First-principles data

Formula  Case  Functional  Remark  Ga 2p3/2 binding energy shift relative to the substrate peak [eV]  Initial-state component of the Ga 2p3/2 binding energy shift with respect to the substrate line [eV]  Final-state (screening) contribution to the Ga 2p3/2 binding energy shift from the substrate line [eV]
GaN(10-10), with one NH2 on each top Ga and one H on each top N  surface Ga atom (bonded to 3 N, and to O of the adsorbate; 1.8 Å below the adsorbate-free surface's top heavy atom) beside reacted atomic O (turned into H2NO (with NH2 from the slab, on Ga)), coverage 1.01 per nm²  r2SCAN ΔSCF on r2SCAN+rVV10 geometries  its lab check passed, but had no case like this; other products may be lower  0.19  -0.12  0.31